Simulation summary

Compound, Space group, Case, lab value, Functional, Remark, Result
SrNi2Ga9, P6/mmm, -, -, DFT (PBE), -, formation energy -0.30 eV per atom
cupric oxide, P63/mmc, at 4.5 gigapascals, CuO (C2/c) at ambient pressure: density = 6.5 g/cm³ (298 K), PBE+D3(BJ), -, lattice constant a 3.195 Å; lattice constant c 15.65 Å; density 5.726 g/cm³; mean distance to the nearest neighbour 1.845 Å; shortest distance from Cu to its first shell of neighbours 1.845 Å; longest distance from Cu to its first shell of neighbours 1.846 Å
ZrSi4C5, R3m, -, -, SevenNet-l3i5+D3(BJ) (machine-learned potential), -, lowest optical phonon at the zone centre (negative if imaginary) 59.53 cm⁻¹
tantalum nitride, P63mc, -, TaN (phase not stated): formation enthalpy = -58.2 kcal/mol (298 K), optB86b-vdW, -, formation energy -0.92 eV per atom
barium iron sulfide BaFe2S3, Cmcm, -, -, PET-OMat-S (machine-learned potential), -, formation energy -1.00 eV per atom
Hg2ClI, I4mm, "ε_[110] = +3%, uniaxial", -, HSE06@PBE, -, computed smallest direct gap 3.412 eV
molybdenum platinum silicide MoPt2Si3, Pmc21, -, -, r2SCAN meta-GGA, -, density of states within about 0.4 eV of the Fermi level 0.193 states/eV per atom
strontium titanate, P4mm, at 10 gigapascals, "SrTiO3 (Pm-3m) at ambient pressure: refractive index = 2.49 (average index); SrTiO3 (perovskite, Pm-3m) at ambient pressure: electronic permittivity = 5.2; SrTiO3 (phase not stated) at ambient pressure: size of the birefringence = 0.0024 (single crystal, fully 18O-substituted, approximate low-temperature maximum, under 1.40 kV/cm along [110], rotating analyzer)", DFT (PBEsol), -, lowest optical phonon at the zone centre (negative if imaginary) 109.7 cm⁻¹; mean electronic relative permittivity 6.304; long-wavelength refractive index (mean over directions) 2.511; birefringence (extraordinary less ordinary index) 0.000
strontium hafnium tin oxide Sr2HfSnO6, I4/m, "ε_[110] = -1%, uniaxial", -, r2SCAN meta-GGA, -, mean electron effective mass 0.40 electron masses
PdPtNi2, R-3m, on the lattice of FePtNi2, -, DFT (PBE), -, "Drude plasma energy (along c) 6.065 eV; resistivity times mean free path, ρλ (mean over directions) 5.170 10⁻¹⁶ Ω m²; resistivity times mean free path, ρλ (in the basal plane) 4.900 10⁻¹⁶ Ω m²; resistivity times mean free path, ρλ (along c) 5.810 10⁻¹⁶ Ω m²"
cubic germanium telluride, -, -, "GeTe (R3m): formation enthalpy = -33.5 kJ/mol, or -0.174 eV/atom", DFT (PBEsol), -, formation energy -0.09 eV per atom
Si2CGe, P-4m2, -, -, DFT (PBE), -, lowest optical phonon at the zone centre (negative if imaginary) 147.2 cm⁻¹
PbSi7C8, P3m1, -, -, r2SCAN meta-GGA, -, formation energy -0.01 eV per atom
strontium zirconium ruthenium oxide Sr2ZrRuO6, I4/m, -, -, DFT (PBE), -, density of states within about 0.2 eV of the Fermi level 0.273 states/eV per atom; spin polarisation near the Fermi level -99.19 %; largest spin moment on one atom 1.094 μB
CSi2O6, C222, -, -, DFT (PBEsol), -, computed smallest direct gap 5.978 eV
Ti4S5Se3, P3m1, P3m1 order with 30% unlike pairs, -, rev-vdW-DF2, -, computed band gap 0.00 eV
Cd5Se2Te3, R3m, -, -, DFT (PBE), -, formation energy -0.50 eV per atom
lutetium osmium boride LuOs3B2, P6/mmm, "ε_biax = +1.6% in the (10-10) plane, all other strains zero", -, r2SCAN+SOC, -, density of states within about 0.2 eV of the Fermi level 0.538 states/eV per atom
calcium palladium germanide Ca2Pd2Ge, Fdd2, (100) in-plane biaxial strain of -0.5%, -, DFT (PBEsol), -, lattice constant a 9.902 Å; lattice constant b 15.30 Å; lattice constant c 5.519 Å; density 5.808 g/cm³; mean distance to the nearest neighbour 2.690 Å; shortest distance from Ge to its first shell of neighbours 2.482 Å
Co-Ir-Ni-Cu compound Co2Ir2NiCu3, P1, -, -, LAK, -, density of states within about 0.4 eV of the Fermi level 0.708 states/eV per atom; spin polarisation near the Fermi level -39.13 %; largest spin moment on one atom 2.160 μB
ReSSe, -, sheet, -, DFT (PBE), -, density of states within about 0.2 eV of the Fermi level 0.651 states/eV per atom
hcp cobalt, P63/mmc, (0001) in-plane biaxial strain of -0.8%, -, MEAM (force field), without LO-TO splitting, highest zone-center phonon frequency 269 cm⁻¹
Ga4SeS3, Pm, -, -, SevenNet-l3i5 (machine-learned potential), without LO-TO splitting, highest zone-center phonon frequency 303 cm⁻¹
In3AsSb2, Imm2, at 1 gigapascals, -, DFT (PBEsol), without LO-TO splitting, highest zone-center phonon frequency 215 cm⁻¹